Calculated properties

We ran PBE on Os on Ru(0001) at 275 °C and 10000 Pa with +2% applied strain and found that its lowest second-layer exchange energy is -0.28 eV, its O + H barrier height is 1.61 eV, its barrier height for OH + H is 0.89 eV and its log10 t_clean (t_clean in seconds) is 2.06.
When CaZnSi₃O₈ (P1̄, No. 2) is calculated with DFT-r2SCAN, the total magnetic moment per atom is 0.0 μ_B/atom.